## intermetallic Ba5Mg [P4/mmm, no. 123]
DFT (r2SCAN) results
volume per atom: 59 A^3/atom

## intermetallic FePd2Co2Pt4 [Cm, no. 8], in the FeCu2Co2Pt4 lattice
BEEF-vdW results
mean density of states in a window of roughly ±0.2 eV centred on E_F: 0.890 states/eV per atom
spin polarisation in the vicinity of the Fermi level: -37.44 %
largest single-site spin moment (m_max): 2.993 μ_B

## MgCd4Zn3S8 [P3m1], +1.6% uniaxial strain along [0001]
DFT (r2SCAN) results
average transverse strain: -0.487 %

## BaAg2GeS3Se [P21, no. 4], under biaxial strain of -2% in the (100) plane
DFT-PBEsol results
calculated E_g^dir: 0.372 eV

## Pb3SnZnTe5 (lead tin zinc telluride) [R3m, no. 160]
r²SCAN0 results
remark: doubtful
calculated E_g^dir: 1.390 eV

## intermetallic ScIrCo2 [P4/mmm, no. 123]
DFT-PBEsol results
elastic tensor component C13: 168.5 GPa
elastic tensor component C33: 293.8 GPa
elastic tensor component C44: 131.4 GPa
Poisson's ratio ν_H in the Hill approximation: 0.310
polycrystalline longitudinal sound velocity: 5.441 km/s
isotropic aggregate V_S: 2.853 km/s

## PbSn4S5 (lead tin sulfide) [C2/m, no. 12]
PET-OMat-S (machine-learned potential) results
formation energy per atom: -0.4 eV atom⁻¹

## Hf4AlC2Se [P-6m2, no. 187], under biaxial strain of +1.5% in the (0001) plane
rSCAN results
mean density of states in a window of roughly ±0.2 eV centred on E_F: 0.185 states/eV per atom

## C4H6N2O4 [P-1, no. 2], at p = 1 GPa
r²SCAN+D3(BJ)-ATM results
calculated E_gap: 3.4 eV

## intermetallic Ta4CoRh [F-43m, no. 216]
DFT-PBEsol results
remark: not the ground state; doubtful
bulk modulus B: 185 GPa

## Cs3In3Sb2 (cesium indium antimonide) [R-3m, no. 166]
DFT (r2SCAN) results
volume per atom: 39 A^3/atom

## CaBeP2Te3Se3 [P1, no. 1]
rev-vdW-DF2 results
electron effective mass m*: 0.63 m0